Formula & Symmetry & System & Method & Remark & Result \\
\hline
InGaZnO4 in the amorphous phase & - & O atom (bonded to 1 Ga and 2 Zn; 3.62 Å from the defect) at interstitial H (charge -1; as a hydroxyl; nearest metals In at 2.6 Å, Zn at 2.6 Å, Ga at 2.7 Å, Ga at 2.8 Å and In at 3.0 Å) & DFT (r2SCAN) & not checked against measurements; a learned potential made the glass; metals trap two of the electrons, and in HSE06 such forms are almost never as stable as charge +1; includes a lasting rearrangement of the glass; without the cell's charged background, about 0.2 eV higher per unit of positive charge; with the core hole its sign may differ & ΔE_B(O 1s, initial state) with respect to the pristine-film O average -0.88 eV; initial-state chemical shift of the O 1s XPS binding energy from the same atom's defect-free value -0.19 eV \\
beta-gallium oxide & - & gold-on-gallium substitution, charge-state-specific ground-state geometry & DD-r2SCAN & the supercell may bias an open shell's anisotropy; not checked against measurements & gradient of formation energy against tensile biaxial strain, (001) plane, charge +1, p-type limit (E_F at VBM) -92 meV/%; linear coefficient of E_f(ε) for uniaxial stress in the [100] direction, ε > 0 in tension, charge state +1, ε_F at the VBM 12 meV/% \\
cubic scandium oxide & Ia-3, #206 & oxygen vacancy paired with the oxygen vacancy, charge-state-specific ground-state geometry & DD-r2SCAN & the supercell may bias an open shell's anisotropy; not checked against measurements & (dE_f/dε_∥)_min over orientations, (001) biaxial strain, tension positive, q = +1, E_F = E_VBM -14 meV/%; max. slope of formation energy vs. (001) biaxial tensile strain across orientational variants of the defect, q = +1, E_F = VBM 1 meV/%; strain derivative of the defect formation energy for uniaxial stress along [110] (tensile strain positive), charge state +1, E_F at the VBM, minimum over defect orientations -33 meV/%; strain coefficient of the formation energy (tension positive) for uniaxial loading along [110] with free lateral relaxation, most positive over orientations, charge +1, Fermi level at E_V 34 meV/% \\
hydrogenated amorphous silicon carbonitride (a-SiCN:H, 39 at.% H, Si36N22C28H54 cell) & - & reaction Si-C + H2S → Si-SH + H-C of one molecule with one Si-C bond, at a representative 1.85 Å Si–C bond, attacked Si coordinated by 1 H, 1 N and 2 C, leaving C by 1 H and 3 Si at 106°, 110° and 116° to the bond & rev-vdW-DF2 on r2SCAN+rVV10 geometries & the same calculation in r2SCAN+rVV10 missed its lab check on reaction energies; the glass is a bond-switching model & product-state energy with the free molecule plus empty glass as the zero of energy (negative = more stable) 1.23 eV \\
disordered RuO2 adlayer on Ru(0001) with surface OH coverage of 3.8 per nm² (model of native RuOx on Ru) & - & HfCl4 adsorbed on a full inhibitor layer of acetic acid (bound by AcOH + OH* → C2H3O2* + H2O; 3.8 per nm²), less one molecule per cell,, surface cell area 1.57 nm², p = 10 Pa & transition-state theory on optB88-vdW//r2SCAN+rVV10 & not checked against measurements; a better pose may have been missed; its electronic state is in doubt; one patch of a glass that a learned potential made; the reference layer relaxed to a lower form; with estimated vibrations & log10(θ) at adsorption-desorption equilibrium for the intact molecule, 250 °C, reactions ignored 0.0 \\
bimolecular surface reaction of Al(CH3)2 and RuCl2(CO)3 adsorbates to Al(CH3)2Cl and RuCl(CO)3 adsorbates on the (0001) face of ruthenium & - & - & optB88-vdW//rev-vdW-DF2 & this method puts whole depositions too far uphill & surface reaction energy ΔE, each adsorbate in its own cell -0.36 eV \\
monoclinic HfO2 & P21/c & interstitial F next to interstitial H, in its lowest form at each charge & DD-r2SCAN & not checked against measurements & algebraically smallest eigenvalue of P_ij, the elastic dipole tensor, in the 0 charge state (positive if the crystal expands) 0.3 eV; second-largest principal component of the elastic dipole tensor for charge state 0 (positive if the defect expands the lattice) 7.6 eV; P_1 in the 0 charge state (elastic dipole principal values ordered P_1 ≥ P_2 ≥ P_3, positive for dilatation of the crystal) 10.6 eV \\
single Re adatom on a free-standing pristine 1T-HfSe2 monolayer & - & - & r2SCAN+rVV10 & this method missed its lab check; may not be converged & relative energy of the deepest site (zero: Re atom in its bulk) 4.31 eV; energy relative to bulk Re at the transition state for passing through 5.62 eV \\